Calculated properties

We ran GFN1-xTB (tight binding) on Al4P2AsSb (Pmm2, no. 25) (+1% uniaxial strain parallel to [010]) and found that its mean atomic volume is 22 Å^3/atom. When HfSnO4 (Cmmm, no. 65) is calculated with revTPSS, the mean atomic volume is 12 Å^3/atom. We ran PET-OMAD-S (machine-learned potential) on HfSnSiO6 (P2, no. 3) (-1% uniaxial strain parallel to [010]) and found that its mean atomic volume is 20 Å^3/atom. When Ti2LuRbO6 (Amm2, no. 38) is calculated with PBE, the mean atomic volume is 13 Å^3/atom.